First-principles data

r2SCAN meta-GGA predicts that MgFe₃Ru₃P₄ (P6̄m2, #187) has a net spin moment of 0.00 μ_B/atom.
r2SCAN meta-GGA gives Ba₂ReF₈ (C2/m, #12) a net spin moment of 0.00 μ_B/atom.